Simulation summary

We ran rev-vdW-DF2 on the band of the antisymmetric C-H stretch of CH3 bonded to Si (2 modes per cell) at the reacting site after the step SiH3CH3(g) → SiH2CH3* + H* (at the two atoms of one dimer (bare Ge and bare Ge)) on otherwise H-terminated Si(001)-2×1 (in-plane cell area of 2.4 nm²) (remark: not checked against measurements; the product may have lower forms) and found that its integrated IR absorption intensity per cell, polarised along the surface normal is 3.0 km/mol.
We ran DFT-PBEsol on the band of the antisymmetric N-H stretch of weakly hydrogen-bonded NH2 bonded to Si (one mode per cell) at the reacting site before the step N-H* + SiMe3(NMe2) → N-SiMe3* + HNMe2 on α-cristobalite SiO2(101) surface with 4.9 NH2/nm² (in-plane cell area of 1.6 nm²) (remark: not checked against measurements; one of several forms of this termination; rough, from few k-points) and found that its in-plane infrared intensity I_x + I_y per cell is 41 km/mol.